Computed values

Cl diffusion along the Σ3 (112)[1-10] symmetric tilt grain boundary in bcc W; PBEsol (remark: the same calculation in r2SCAN missed its lab check; metastable, as the host can rebuild around the defect); excess energy of interstitial or interstitialcy Cl over the most favorable Cl state there: 1.92 eV